First-principles data

- methylated amorphous SiO2 (a model of SiOCH), with 2.8 Si-CH3 and 1.4 OH per nm², carrying the product of O-H* + Ru(cymene)(chd) → O-Ru(cymene)(chd·H)*, reaction Ru(cymene)(chd·H)* + H2 → RuH(cymene)(chd·H)* + H* (with that H on an atom that held the fragment), 1.45 nm² cell, gas at 10 Pa: transition-state theory on rev-vdW-DF2//r2SCAN+rVV10 (remark: not checked against measurements; a by-product's leaving isn't counted; a lower path may exist; a product has no bond to the surface, and might desorb; one patch of a glass that a learned potential made; other bonds change too; the product can fall back, so it assumes a further step that takes 1 s; the slab may have a lower form; with estimated vibrations) log10 of the site-normalised net rate (s⁻¹) at 150 °C, parallel reactions not considered -8.6, log10 of the site-normalised net rate (s⁻¹) at 250 °C, parallel reactions not considered -6.3, log10 of the site-normalised net rate (s⁻¹) at 350 °C, parallel reactions not considered -6.2, log10 of the site-normalised net rate (s⁻¹) at 450 °C, parallel reactions not considered -6.8